Calculated properties

When H2 adsorbed on NH2/NH3-terminated AlN(0001) (75%/25% of top-layer Al sites) after N-H* + MoO2Br2 → N-MoO2Br* + HBr (surface cell area 1.00 nm²) is calculated with transition-state theory on ωB97M-V//r2SCAN+rVV10 (remark: not checked against measurements; the polar slab has an unscreened field; the precursor's own reaction is doubtful), the Arrhenius Ea for molecular desorption at 250 °C is 0.00 eV, the log10(k_des/s⁻¹) for molecular desorption at 150 °C is 12.6, the log10(k_des/s⁻¹) for molecular desorption at 250 °C is 12.6, the log10(k_des/s⁻¹) for molecular desorption at 350 °C is 12.6 and the log10(k_des/s⁻¹) for molecular desorption at 450 °C is 12.6. When bis(ethylcyclopentadienyl)ruthenium adsorbed on a full inhibitor layer of 3-hexyne (bound by hexyne + H* → C6H11*; 2.7 per nm²), less one molecule per cell, on amorphous WO3, OH coverage 4.1 nm⁻² (native WOx model) (surface cell area 1.46 nm²) is calculated with transition-state theory on rev-vdW-DF2//r2SCAN+rVV10 (remark: not checked against measurements; one patch of a glass that a learned potential made; with estimated vibrations), the Arrhenius Ea for molecular desorption at 250 °C is 0.73 eV, the log10(k_des/s⁻¹) for molecular desorption at 150 °C is 9.5, the log10(k_des/s⁻¹) for molecular desorption at 250 °C is 11.2 and the log10(k_des/s⁻¹) for molecular desorption at 350 °C is 12.3. We ran transition-state theory on optB88-vdW//r2SCAN+rVV10 on bis(N,N'-diisopropylacetamidinato)cobalt adsorbed on TiN(100) (clean surface) (surface cell area 1.78 nm²) (remark: not checked against measurements; the adsorbed molecule has a nearly broken bond) and found that its Arrhenius Ea for molecular desorption at 250 °C is 3.19 eV, its log10(k_des/s⁻¹) for molecular desorption at 150 °C is -14.5, its log10(k_des/s⁻¹) for molecular desorption at 250 °C is -7.2, its log10(k_des/s⁻¹) for molecular desorption at 350 °C is -2.3 and its log10(k_des/s⁻¹) for molecular desorption at 450 °C is 1.3. When H2O adsorbed on a full inhibitor layer of acetylacetone (enol) (bound by Hacac → C5H7O2* + ½ H2; 2.7 per nm²) on bare Co(0001) (1.47 nm² cell) is calculated with transition-state theory on rev-vdW-DF2//r2SCAN+rVV10 (remark: r2SCAN+rVV10 missed its lab check on layers' densities and losses), the Arrhenius Ea for molecular desorption at 250 °C is 0.19 eV, the log10(k_des/s⁻¹) for molecular desorption at 150 °C is 12.0, the log10(k_des/s⁻¹) for molecular desorption at 250 °C is 12.5, the log10(k_des/s⁻¹) for molecular desorption at 350 °C is 12.8 and the log10(k_des/s⁻¹) for molecular desorption at 450 °C is 12.9. When HfCl4 adsorbed on a full inhibitor layer of pinacolborane (bound by HBpin + H* → BC6H12O2* + H2; 3.3 per nm²), less one molecule per cell, on amorphous HfO2 with 6.7 OH/nm² (surface cell area 1.19 nm²) is calculated with transition-state theory on r2SCAN+rVV10 (remark: not checked against measurements; it binds more strongly between the inhibitors; one patch of a glass that a learned potential made; with estimated vibrations), the Arrhenius Ea for molecular desorption at 250 °C is 0.47 eV, the log10 of the prefactor of molecular desorption in s⁻¹ at 250 °C is 16.5, the log10(k_des/s⁻¹) for molecular desorption at 150 °C is 10.8, the log10(k_des/s⁻¹) for molecular desorption at 250 °C is 11.9 and the log10(k_des/s⁻¹) for molecular desorption at 350 °C is 12.6. We ran transition-state theory on rev-vdW-DF2//r2SCAN+rVV10 on bis(cyclopentadienyl)dimethylhafnium adsorbed on a full inhibitor layer of acetylacetone (enol) (bound by Hacac → C5H7O2* + ½ H2; 2.7 per nm²), less one molecule per cell, on bare copper(111) (surface cell area 1.48 nm²) (remark: not checked against measurements; with estimated vibrations) and found that its Arrhenius Ea for molecular desorption at 250 °C is 0.71 eV, its log10(k_des/s⁻¹) for molecular desorption at 150 °C is 9.3, its log10(k_des/s⁻¹) for molecular desorption at 250 °C is 11.0 and its log10(k_des/s⁻¹) for molecular desorption at 350 °C is 12.1. We ran transition-state theory on ωB97M-V//r2SCAN+rVV10 on tricarbonyl(trimethylenemethane)ruthenium adsorbed on a full inhibitor layer of butanethiol (bound by BuSH → C4H9S* + H*; 0.7 per nm²) on dried a-SiO2 with strained, exposed Si sites and 1.4 free OH/nm² (surface cell area 1.45 nm²) (remark: not checked against measurements; one patch of a glass that a learned potential made; the slab has a lower form; with estimated vibrations) and found that its Arrhenius Ea for molecular desorption at 250 °C is 0.68 eV, its log10(k_des/s⁻¹) for molecular desorption at 150 °C is 9.5, its log10(k_des/s⁻¹) for molecular desorption at 250 °C is 11.0 and its log10(k_des/s⁻¹) for molecular desorption at 350 °C is 12.1. We ran transition-state theory on r2SCAN+rVV10 on bis(cyclopentadienyl)cobalt adsorbed on a full inhibitor layer of acetylacetone (enol) (bound by Hacac → C5H7O2* + ½ H2; 2.5 per nm²) on bare ruthenium(0001) (surface cell area 1.57 nm²) (remark: not checked against measurements; with estimated vibrations) and found that its Arrhenius Ea for molecular desorption at 250 °C is 0.78 eV, its log10 of the prefactor of molecular desorption in s⁻¹ at 250 °C is 16.5, its log10(k_des/s⁻¹) for molecular desorption at 150 °C is 7.2, its log10(k_des/s⁻¹) for molecular desorption at 250 °C is 9.0 and its log10(k_des/s⁻¹) for molecular desorption at 350 °C is 10.2. When tricarbonyl(cycloheptatriene)molybdenum adsorbed on a full inhibitor layer of ethanol (bound by EtOH → C2H5O* + ½ H2; 6.7 per nm²) on bare tungsten(110) (surface cell area 1.48 nm²) is calculated with transition-state theory on optB88-vdW//r2SCAN+rVV10 (remark: not checked against measurements; with estimated vibrations), the Arrhenius Ea for molecular desorption at 250 °C is 0.63 eV, the log10(k_des/s⁻¹) for molecular desorption at 150 °C is 10.4, the log10(k_des/s⁻¹) for molecular desorption at 250 °C is 11.9 and the log10(k_des/s⁻¹) for molecular desorption at 350 °C is 12.8. When bis(ethylcyclopentadienyl)ruthenium adsorbed on a full inhibitor layer of 1,2-ethanedithiol (bound by ethanedithiol + NH2* → C2H5S2* + NH3; 3.4 per nm²) on a-Si3N4 surface bearing 4.3 NH2 groups and 4.3 NH groups per nm² (surface cell area 1.16 nm²) is calculated with transition-state theory on optB88-vdW//r2SCAN+rVV10 (remark: not checked against measurements; crowded by its periodic images; one patch of a glass that a learned potential made; the reference layer relaxed to a lower form; the slab has a lower form; with estimated vibrations), the Arrhenius Ea for molecular desorption at 250 °C is 0.85 eV, the log10(k_des/s⁻¹) for molecular desorption at 150 °C is 8.1, the log10(k_des/s⁻¹) for molecular desorption at 250 °C is 10.1 and the log10(k_des/s⁻¹) for molecular desorption at 350 °C is 11.4. We ran transition-state theory on HSE06-D3(BJ)//r2SCAN+rVV10 on tricarbonyl(2,3-dimethylbutadiene)ruthenium adsorbed on Al2O3 (amorphous, bare surface) (surface cell area 1.11 nm²) (remark: not checked against measurements; one patch of a glass that a learned potential made) and found that its Arrhenius Ea for molecular desorption at 250 °C is 1.14 eV, its log10(k_des/s⁻¹) for molecular desorption at 150 °C is 5.7, its log10(k_des/s⁻¹) for molecular desorption at 250 °C is 8.4, its log10(k_des/s⁻¹) for molecular desorption at 350 °C is 10.1 and its log10(k_des/s⁻¹) for molecular desorption at 450 °C is 11.4. When H2 adsorbed on hydroxylated monoclinic ZrO2(-111), with 4.5 bridging OH per nm², carrying the product of Ru(dmbd)(CO)3 → Ru(dmbd)(CO)2* + CO (surface cell area 1.33 nm²) is calculated with transition-state theory on r2SCAN+rVV10 (remark: not checked against measurements), the Arrhenius Ea for molecular desorption at 250 °C is 0.10 eV, the log10 of the prefactor of molecular desorption in s⁻¹ at 250 °C is 14.0, the log10(k_des/s⁻¹) for molecular desorption at 150 °C is 12.8 and the log10(k_des/s⁻¹) for molecular desorption at 250 °C is 13.0. We ran transition-state theory on rev-vdW-DF2//r2SCAN+rVV10 on MoCl5 adsorbed on a full inhibitor layer of butanethiol (bound by BuSH + NH2* → C4H9S* + NH3; 3.4 per nm²), less one molecule per cell, on Si(100)-(2×1), with one NH2 and one H on each dimer, and every NH2 on the same side of the row (1.18 nm² cell) (remark: not checked against measurements; with estimated vibrations) and found that its Arrhenius Ea for molecular desorption at 400 °C is 1.00 eV, its log10(k_des/s⁻¹) for molecular desorption at 250 °C is 8.0, its log10(k_des/s⁻¹) for molecular desorption at 400 °C is 10.2 and its log10(k_des/s⁻¹) for molecular desorption at 550 °C is 11.5. When bis(ethylcyclopentadienyl)ruthenium adsorbed on a full inhibitor layer of butanethiol (bound by BuSH → C4H9S* + ½ H2; 5.0 per nm²) on Mo(110), with half a layer of O in threefold hollows (2×1) (1.82 nm² cell) is calculated with transition-state theory on optB88-vdW//r2SCAN+rVV10 (remark: not checked against measurements; with estimated vibrations), the Arrhenius Ea for molecular desorption at 250 °C is 0.92 eV, the log10(k_des/s⁻¹) for molecular desorption at 150 °C is 7.3, the log10(k_des/s⁻¹) for molecular desorption at 250 °C is 9.4 and the log10(k_des/s⁻¹) for molecular desorption at 350 °C is 10.8. We ran transition-state theory on optB88-vdW//r2SCAN+rVV10 on H2 adsorbed on a full inhibitor layer of bis(dimethylamino)dimethylsilane (bound by SiMe2(NMe2)2 + H* → SiC4H12N* + C2H7N; 2.0 per nm²) on amorphous MoO3 with 4.1 OH per nm² (a model of molybdenum's native oxide) (1.46 nm² cell) (remark: r2SCAN+rVV10 missed its lab check on layers' densities and losses; one patch of a glass that a learned potential made) and found that its Arrhenius Ea for molecular desorption at 250 °C is 0.09 eV, its log10(k_des/s⁻¹) for molecular desorption at 150 °C is 12.0, its log10(k_des/s⁻¹) for molecular desorption at 250 °C is 12.3, its log10(k_des/s⁻¹) for molecular desorption at 350 °C is 12.4 and its log10(k_des/s⁻¹) for molecular desorption at 450 °C is 12.5. We ran transition-state theory on rev-vdW-DF2//r2SCAN+rVV10 on bis(ethylcyclopentadienyl)ruthenium adsorbed on a full inhibitor layer of aniline (bound by aniline → C6H6N* + H*; 2.7 per nm²) on adsorbate-free (010) face of NiSi (Miller indices referred to the Pnma cell with b shortest) (surface cell area 1.13 nm²) (remark: not checked against measurements; the slab has a lower form; with estimated vibrations) and found that its Arrhenius Ea for molecular desorption at 250 °C is 0.78 eV, its log10(k_des/s⁻¹) for molecular desorption at 150 °C is 8.9, its log10(k_des/s⁻¹) for molecular desorption at 250 °C is 10.7 and its log10(k_des/s⁻¹) for molecular desorption at 350 °C is 11.9. When MoO2Cl2 adsorbed on a full inhibitor layer of (dimethylamino)trimethylsilane (bound by SiMe3(NMe2) → SiC5H14N* + ½ H2; 2.0 per nm²) on bare rhodium(111) (surface cell area 0.99 nm²) is calculated with transition-state theory on r2SCAN+rVV10 (remark: not checked against measurements; r2SCAN+rVV10's magnetism here may be an artefact; with estimated vibrations), the Arrhenius Ea for molecular desorption at 400 °C is 1.99 eV, the log10 of the prefactor of molecular desorption in s⁻¹ at 400 °C is 17.1, the log10(k_des/s⁻¹) for molecular desorption at 250 °C is -2.2, the log10(k_des/s⁻¹) for molecular desorption at 400 °C is 2.1 and the log10(k_des/s⁻¹) for molecular desorption at 550 °C is 4.8. We ran transition-state theory on optB88-vdW//r2SCAN+rVV10 on HfCl4 adsorbed on a full inhibitor layer of aniline (bound by aniline → C6H6N* + H*; 3.6 per nm²) on clean CoSi2(111) surface with Si-Co-Si trilayer termination (surface cell area 1.10 nm²) (remark: not checked against measurements; with estimated vibrations) and found that its Arrhenius Ea for molecular desorption at 250 °C is 0.62 eV, its log10(k_des/s⁻¹) for molecular desorption at 150 °C is 9.5, its log10(k_des/s⁻¹) for molecular desorption at 250 °C is 11.0 and its log10(k_des/s⁻¹) for molecular desorption at 350 °C is 11.9. When H2O adsorbed on a full inhibitor layer of aniline (bound by aniline + OH* → C6H6N* + H2O; 3.8 per nm²) on amorphous RuO2 film on Ru(0001) bearing 3.8 OH/nm² (model of the native oxide on Ru) (surface cell area 1.57 nm²) is calculated with transition-state theory on rev-vdW-DF2//r2SCAN+rVV10 (remark: r2SCAN+rVV10 missed its lab check on layers' densities and losses; its electronic state is in doubt; one patch of a glass that a learned potential made), the Arrhenius Ea for molecular desorption at 250 °C is 0.93 eV, the log10(k_des/s⁻¹) for molecular desorption at 150 °C is 6.0, the log10(k_des/s⁻¹) for molecular desorption at 250 °C is 8.1, the log10(k_des/s⁻¹) for molecular desorption at 350 °C is 9.6 and the log10(k_des/s⁻¹) for molecular desorption at 450 °C is 10.6. When bis(ethylcyclopentadienyl)ruthenium adsorbed on NiAl(110) (clean surface) (surface cell area 0.92 nm²) is calculated with transition-state theory on optB88-vdW//r2SCAN+rVV10 (remark: not checked against measurements; crowded by its periodic images), the Arrhenius Ea for molecular desorption at 250 °C is 1.01 eV, the log10(k_des/s⁻¹) for molecular desorption at 150 °C is 4.9, the log10(k_des/s⁻¹) for molecular desorption at 250 °C is 7.2, the log10(k_des/s⁻¹) for molecular desorption at 350 °C is 8.7 and the log10(k_des/s⁻¹) for molecular desorption at 450 °C is 9.8. We ran transition-state theory on rev-vdW-DF2//r2SCAN+rVV10 on MoCl5 adsorbed on a full inhibitor layer of (dimethylamino)trimethylsilane (bound by SiMe3(NMe2) → SiC5H14N* + ½ H2; 1.9 per nm²), less one molecule per cell, on bare TaN(100), cubic phase, distorted (surface cell area 1.54 nm²) (remark: not checked against measurements; its electronic state is in doubt; the ideal slab's distortion is peculiar to this cell; with estimated vibrations) and found that its Arrhenius Ea for molecular desorption at 400 °C is 6.83 eV, its log10(k_des/s⁻¹) for molecular desorption at 250 °C is -46.2, its log10(k_des/s⁻¹) for molecular desorption at 400 °C is -31.5 and its log10(k_des/s⁻¹) for molecular desorption at 550 °C is -22.2.